Calculated properties

When GeSi$_{3}$C$_{4}$ in P$\bar{4}$m2, tetragonal (carriers: electrons) is calculated with a model fitted to full electron-phonon transport (PBEsol, on bands fitted to HSE06's, with spin-orbit coupling), the n-type PF_max (averaged over directions, model fitted to full electron-phonon matrix elements) is 76 μW/(cm K²).